Calculated properties

At the LAK on r2SCAN geometries level, InGaZnO4 (R3m) with Sb on 4% of the In sites (4.9×10²⁰ cm⁻³) (crystal with Ga and Zn in separate layers, periodic array of neutral dopants, at the undoped r2SCAN lattice, no spin-orbit coupling) (remark: not checked against measurements) shows a calculated average energy of the Sb s in-gap band measured from the valence-band maximum of 1.64 eV, a calculated lower bound of the Sb s defect band in the gap, referenced to the VB edge of 1.58 eV, a calculated top of the antimony s level in the band gap relative to the valence band maximum of 1.67 eV, a filling of the Sb s level in the gap of 100 % and a Sb s gap level, fraction on Sb of 31 %.